Calculated properties

Task: estimate the PBEsol on HSE06 geometries result for a pair made of zinc incorporated on the gallium sublattice and iron incorporated on the gallium sublattice in alpha-GaN (charge 0, spin 2, about C1 symmetry, nucleus: Ga with 4 N at 1.94 to 1.98 Å, 3.2 Å from the atom with the most spin).
Answer: ⁶⁹Ga quadrupolar coupling constant CQ 11.6 MHz and integrated spin magnetization in the atom's Voronoi volume 0.013 electrons

Q: What does HSE06 give for a pair made of carbon incorporated on the oxygen sublattice and beryllium incorporated on the gallium sublattice in β-Ga2O3 in C2/m (charge 0, spin 1/2, on the Ga site with 4 O at a mean 1.84 Å and the O site with 3 Ga at a mean 1.87 Å, about C1 symmetry, nucleus: Ga with 4 O at 1.92 to 2.19 Å and 1 C at 1.99 Å, 1.99 Å from the atom with the most spin) (remark: this charge is never the stable one)?
A: The ⁶⁹Ga quadrupolar coupling constant CQ is -45.2 MHz, the nuclear quadrupole coupling asymmetry η is 0.51, the integrated spin magnetization in the atom's Voronoi volume is 0.005 electrons, the integrated s spin density inside the atomic PAW sphere is -0.004 electrons and the Nd↑ − Nd↓ in the atom's PAW sphere is 0.006 electrons.